Computed values

- VTaNbC3 (P3m1, trigonal), Vac_{Nb}[0], 24-atom cell: DFT (r2SCAN) average nearest-neighbor outward relaxation at the defect site 0.020 Å, maximum displacement of a host atom from its unrelaxed position 0.148 Å
- C49 zirconium disilicide(001) slab, 7.4 Å film: PET-OMat-S (machine-learned potential) γ_surf 1.53 J/m2
- ordered PbS0.6Te0.4 (R-3m, rhombohedral): MACE-MPA-0 (machine-learned potential) cell volume per atom 30.4 A^3/atom
- BaAl2B2O7 (R32), neutral Ba vacancy, 48-atom cell: DFT (PBE) total spin magnetic moment of the cell 1.986 μ_B, highest spin moment of any atom 0.147 μ_B